DFT results

When an O atom (bonded to 1 Ga and 3 Zn; 2.98 Å from the defect) at an O vacancy (charge 0; the missing O was bonded to 1 In, 1 Ga and 1 Zn; nearest metals In at 1.5 Å, Zn at 1.7 Å, Ga at 2.7 Å, Zn at 2.9 Å and Zn at 3.5 Å) in underdense amorphous InGaZnO4 of density 4.75 g/cm³ is calculated with LAK on r2SCAN geometries (remark: such values missed their lab check; a learned potential made the glass; includes a lasting rearrangement of the glass), the nuclear quadrupole coupling constant C_Q of ¹⁷O is 2.38 MHz.